Calculated properties

Q: What does hybrid DFT (HSE06) give for CdBiP (cadmium bismuth phosphide) [C2, #5] (remark: doubtful: it includes the strain energy of another functional's geometry)?
A: The formation energy per atom is 0.01 eV per atom.

Q: What does r2SCAN+rVV10+SOC give for the Sr-Ag-Zn-Sn compound SrAgZn2Sn [Imm2, #44]?
A: The formation energy per atom is -0.30 eV per atom.

Q: What does DFT-PBEsol give for Sr2ZnO3 (strontium zinc oxide) [Immm, #71]?
A: The formation energy per atom is -2.21 eV per atom.

Task: estimate the DFT (r2SCAN) result for InGaAl3Sb5 (indium gallium aluminum antimonide) [Imm2, #44].
Answer: formation energy per atom -0.23 eV per atom